crystal  space group  case  method  result
La5S2Se5  #12  -  DFT (PBEsol)  volume 28.1 Å³/atom
Ni4IrPd3  P4/mmm  (201) surface, slab: large  r2SCAN meta-GGA  adsorption energy of H2O by r2SCAN -0.53 eV; adsorption energy of NH3 by r2SCAN -0.95 eV; adsorption energy of H2O less that of NH3 by r2SCAN 0.42 eV